compound; space group; theory; remark; bulk-to-shear modulus ratio; v_l [km/s]; shear sound velocity [km/s]; mean sound speed [km/s]; Debye temperature T_D [K]; minimum lattice contribution to the thermal conductivity [W/m·K]
Pt4Cu; I4/m; DFT (r2SCAN); metallic, and in good metals electrons carry most of the heat; 3.98; 4.17; 1.81; 2.04; 249; 0.72